crystal & case & functional & remark & electronic reaction energy [eV] & reaction free energy with each gas at 1 bar (200 °C) [eV] & reaction free energy with each gas at 1 bar (300 °C) [eV] & reaction free energy with each gas at 1 bar (400 °C) [eV] \\
\hline
reaction Ni(EtCp)2(g) + 39/5 H2(g) → Ni(s) + 28/5 C2H4(g) + 14/5 CH4(g) & - & rev-vdW-DF2 & this method missed its lab check, putting depositions too far uphill & -1.94 & -1.69 & -1.84 & -1.95 \\
the reaction Pt(acac)2(g) + 2 Al(CH3)3(g) → Pt(s) + 2 Al(acac)(CH3)2(g) + 1/2 C2H4(g) + CH4(g) & acac: acetylacetonate & RPBE//rev-vdW-DF2 & this method missed its lab check, putting depositions too far uphill & -5.18 & -5.20 & -5.21 & -5.22 \\
the reaction 5 Mo(CO)6(g) + 3/2 Si2H6(g) → Mo5Si3(s) + 30 CO(g) + 9/2 H2(g) & - & r2SCAN+rVV10//rev-vdW-DF2 & this method missed its lab check, putting depositions too far uphill & 22.28 & 2.02 & -1.82 & -5.62 \\
reaction Ir(EtCp)(cod)(g) + 1/2 CH3OH(g) → Ir(s) + cod(g) + EtCpH(g) + 1/2 HCHO(g) & EtCpH: 1-ethylcyclopentadiene, cod: 1,5-cyclooctadiene & RPBE//rev-vdW-DF2 & this method missed its lab check, putting depositions too far uphill & 0.10 & -0.96 & -1.17 & -1.37 \\
reaction ScCp3(g) + 1/2 Si2H6(g) → ScSi(s) + 3 CpH(g) & - & rev-vdW-DF2 & this method missed its lab check, putting depositions too far uphill & 1.32 & 0.26 & 0.03 & -0.20 \\
the reaction 7/11 ZrSi2(s) + SiH3N(CH3)2(g) → 1/11 Si3N4(s) + 2 SiC(s) + 7/11 ZrN(s) + 9/2 H2(g) & - & rev-vdW-DF2 & not checked against measurements & -2.01 & -4.29 & -4.62 & -4.96 \\
reaction HfBr4(g) + 2 SiH4(g) → HfSi2(s) + 2 H2(g) + 4 HBr(g) & - & RPBE//rev-vdW-DF2 & this method missed its lab check, putting depositions too far uphill & 3.92 & 2.17 & 1.84 & 1.50 \\
the reaction CoH(PF3)4(g) + 2 SiH3CH3(g) → CoSi2(s) + 4 PF3(g) + 5/2 H2(g) + 2 CH4(g) & - & rev-vdW-DF2 & this method missed its lab check, putting depositions too far uphill & -0.19 & -3.94 & -4.66 & -5.38 \\
reaction Mo(N(CH3)2)4(g) + 2 SiH4(g) → MoSi2(s) + 4 HN(CH3)2(g) + 2 H2(g) & - & r2SCAN+rVV10//rev-vdW-DF2 & this method missed its lab check, putting depositions too far uphill & -3.63 & -5.23 & -5.61 & -6.00 \\
reaction ZrCpCl3(g) + 2 SiH3N(CH3)2(g) → ZrSi2(s) + CpH(g) + 2 CH3NCH2(g) + 2 H2(g) + 3 HCl(g) & - & optB88-vdW//rev-vdW-DF2 & this method missed its lab check, putting depositions too far uphill & 6.65 & 3.24 & 2.62 & 1.99 \\
reaction Rh(EtCp)(CO)2(g) + 2 CH3OH(g) → Rh(s) + EtCpH(g) + 1/20 cyclo[C(CHCH3)CHCHCHCH](g) + 2 CO2(g) + 33/20 CH4(g) & EtCpH: 1-ethylcyclopentadiene & rev-vdW-DF2 & this method missed its lab check, putting depositions too far uphill & -2.10 & -3.06 & -3.23 & -3.40 \\
the reaction Hf(CH3O)(MeCp)2(CH3)(g) + 1/3 Si3H8(g) → HfSi(s) + 2 cyclo[C(CH2)CHCHCHCH](g) + HCHO(g) + 7/3 H2(g) + CH4(g) & - & optB88-vdW//rev-vdW-DF2 & this method missed its lab check, putting depositions too far uphill & 5.07 & 1.41 & 0.75 & 0.10 \\
the reaction Ru(C6H6)(chd)(g) + 6 NH3(g) → Ru(s) + C6H6(g) + 6 HCN(g) + 10 H2(g) & chd: 1,3-cyclohexadiene & RPBE//rev-vdW-DF2 & this method missed its lab check, putting depositions too far uphill & 10.87 & 2.06 & 0.71 & -0.67 \\
net reaction Ni(CO)4(g) + Al(CH3)3(g) = NiAl(s) + 4CO(g) + 3CH3(g) & - & rev-vdW-DF2 & this method missed its lab check, putting depositions too far uphill & 6.90 & 3.27 & 2.60 & 1.94 \\
reaction 6 Ni(s) + B2H6(g) → 2 Ni3B(s) + 3 H2(g) & - & r2SCAN+rVV10//rev-vdW-DF2 & not checked against measurements & -1.87 & -3.27 & -3.49 & -3.72 \\
gas–solid reaction 5 Ti[CH3CH(CH3)O]4(g) + 6 SiH3Cl(g) ⟶ Ti5Si3(s) + 20 CH3C(CH3)O(g) + 3 SiH2Cl2(g) + 16 H2(g) & - & r2SCAN+rVV10//rev-vdW-DF2 & this method missed its lab check, putting depositions too far uphill & 31.81 & 8.09 & 3.91 & -0.27 \\
reaction 3 Al(CH3CH(CH2)CH3)3(g) + Ni(EtCp)2(g) → NiAl3(s) + 2 cyclo[C(CHCH3)CHCHCHCH](g) + 9 CH3C(CH2)CH3(g) + 11/2 H2(g) & - & optB88-vdW//rev-vdW-DF2 & this method missed its lab check, putting depositions too far uphill & 6.33 & -3.96 & -5.78 & -7.60 \\
reaction WOCl4(g) + 1/2 (CH3)2NNH2(g) → W(s) + CO(g) + 1/2 N2(g) + 4 HCl(g) & - & optB88-vdW//rev-vdW-DF2 & this method missed its lab check, putting depositions too far uphill & 3.43 & 0.28 & -0.28 & -0.83 \\
reaction Cu(acac)2(g) + N2H4(g) → Cu(s) + 4/3 Hacac(g) + 2/3 CH3CCH(g) + 2/3 CH2CO(g) + NHNH(g) + 2/3 H2O(g) & Hacac: acetylacetone (enol), acac: acetylacetonate & r2SCAN+rVV10//rev-vdW-DF2 & this method missed its lab check, putting depositions too far uphill & 2.88 & 0.75 & 0.36 & -0.02 \\
the reaction TiCpCl3(g) + 3 SiH4(g) → TiSi2(s) + CpH(g) + SiCl2(g) + 5 H2(g) + HCl(g) & - & optB88-vdW//rev-vdW-DF2 & this method missed its lab check, putting depositions too far uphill & 3.13 & 0.68 & 0.21 & -0.27 \\
reaction 21/2 ScSi(s) + Sc(Me-amd)Cp2(g) → 19/2 ScH2(s) + 2 ScN(s) + 21/2 SiC(s) + 7/2 C(s) & Me-amd: N,N'-dimethylacetamidinate & optB88-vdW//rev-vdW-DF2 & this method missed its lab check, putting depositions too far uphill & -15.09 & -14.22 & -13.64 & -13.07 \\
TaBr5(g) + 5 N2H4(g) → TaN(s) + 2 N2(g) + 5 HBr(g) + 5 NH3(g) & - & r2SCAN+rVV10//rev-vdW-DF2 & this method missed its lab check, putting depositions too far uphill & -3.98 & -8.76 & -9.57 & -10.37 \\
reaction Ni(EtCp)2(g) + SiH3CH3(g) → NiSi(s) + 2 cyclo[C(CHCH3)CHCHCHCH](g) + 1/2 C2H4(g) + 3 H2(g) & - & r2SCAN+rVV10//rev-vdW-DF2 & this method missed its lab check, putting depositions too far uphill & 1.96 & -0.62 & -1.06 & -1.52 \\
reaction 2 CoCp(CO)2(g) + 1/2 Si2Cl6(g) + 5/2 H2(g) → Co2Si(s) + 2 CpH(g) + 4 CO(g) + 3 HCl(g) & - & r2SCAN+rVV10//rev-vdW-DF2 & this method missed its lab check, putting depositions too far uphill & 4.59 & 1.57 & 0.97 & 0.38 \\